DFT results

ordered ScSb$_{0.5}$As$_{0.5}$ (P4/mmm, No. 123)
functional: r2SCAN+rVV10
remark: doubtful: it includes the strain energy of another functional's geometry
enthalpy of mixing ΔH$_{mix}$ from the Fm$\bar{3}$m end members ScSb and ScAs: 67.63 meV atom⁻¹